Calculated properties

compound  space group  system  functional  K_0 [GPa]
Sc3In3WO12  R3  -  CHGNet 0.3.0+D3(BJ) (machine-learned potential)  146
ordered InP0.5As0.5  R-3m  -  PET-OMat-S+D3(BJ) (machine-learned potential)  53
Hg2CdSeTe2  P3m1  -  vdW-DF3-opt2  41
AlTa2W8  C2/m  -  r²SCAN  270
Nb7Sn  I4/mmm  -  HSE06  173
KTlBiH  P3m1  at the lattice parameters of KInBiH  r²SCAN  21
titanium phosphide  Fm-3m  at the lattice parameters of ScP  MACE-MPA-0 (machine-learned potential)  45
RuCu8  I4/mmm  -  PET-OMat-S (machine-learned potential)  154